the reaction of aqueous OH⁻ with Si(SiH$_3$)$_3$-Br (a cluster model of Si after halogen etching) that breaks the Si-Br bond (explicit solvation by 4 extra waters, 1 molar etchant, direct channel, not via an adduct) was studied in ωB97M-V/SMD//B3LYP-D4 (remark: this method missed its lab check; rough, as its top isn't a saddle), where its Gibbs free energy of activation ΔG‡ at 25 °C for the greatest climb from the reactants or any previously reached minimum equals 30.6 kJ mol⁻¹, its lg(k/s⁻¹) per bond from Eyring theory at 25 °C and c(etchant) = 1 mol/L equals 7.4 and its dilute-limit log k at 25 °C (k = second-order Eyring rate constant per bond in M⁻¹ s⁻¹) equals 7.4.

An O atom (neighbours In at 2.01 Å (which has 5 O), In at 2.08 Å (6 O); 3.85 Å from the defect) at an O vacancy (charge +2; the missing O was bonded to 2 In and 1 Ga; nearest metals Ga at 1.3 Å, In at 2.4 Å, In at 2.5 Å, Zn at 2.9 Å and In at 3.3 Å) in a-InGaZnO (In:Ga:Zn = 10:1:1) (spectrum broadened by 1 eV, photon energies calibrated using the experimental ZnO peak) was studied in r²SCAN with half a core hole (remark: not checked against measurements; a learned potential made the glass; includes a lasting rearrangement of the glass), where its X-ray absorption cross-section σ at O K-edge peak 1 of 4 equals 1.14 Mb, its O K-edge XAS peak cross-section (peak 2 of 4) equals 0.84 Mb, its O K-edge XANES peak cross-section (peak 3 of 4) equals 0.44 Mb and its absolute height of the 4th of 4 oxygen K-edge XAS peaks equals 0.61 Mb.